## baddeleyite-type HfO₂, [010] axis strained uniaxially by +1%
PBE results
calculated VBM–CBM gap: 4.11 eV
lab value: unstrained HfO2 (monoclinic, P21/c): band gap = 5.8 eV

## SnPtSe4 (P-3m1), +0.5% uniaxial strain along [11-20]
PBE+D3(BJ) results
calculated VBM–CBM gap: 0.00 eV

## tetragonal HfGeO₄ (P-4m2)
GW (G₀W₀@PBE) results
calculated VBM–CBM gap: 2.35 eV

## monoclinic VTiNbO₆ (Cm), +3% (001) biaxial strain
HSE06 results
calculated VBM–CBM gap: 2.29 eV

## Zn2Cd4SeTe5 (Pmm2), +0.8% biaxial strain in the (010) plane
PBEsol results
calculated VBM–CBM gap: 0.55 eV

## trigonal Li₂RhInO₄ (P-3m1)
GW (G₀W₀@PBE) results
calculated VBM–CBM gap: 1.19 eV

## ScSbGe2Te2 (P4mm), +0.5% biaxial strain in the (001) plane
PBE results
calculated VBM–CBM gap: 0.00 eV

## γ-Ge3N4 (Fd-3m)
LDA results
calculated VBM–CBM gap: 2.07 eV

## InS, sheet, -0.75% uniaxial strain in its plane, at right angles to a shortest lattice vector
PBE+SOC results
calculated VBM–CBM gap: 2.19 eV

## orthorhombic CuTlAl (Fmmm)
AM05 results
calculated VBM–CBM gap: 0.00 eV

## monoclinic PbTeO₃ (P2₁/m), [010] axis strained uniaxially by +2%
LDA results
calculated VBM–CBM gap: 2.41 eV

## WNbS₃Se, ultrathin sheet, uniaxial strain εyy = -0.75%, y in-plane and ⊥ shortest lattice vector
GFN1-xTB (tight binding) results
calculated VBM–CBM gap: 0.00 eV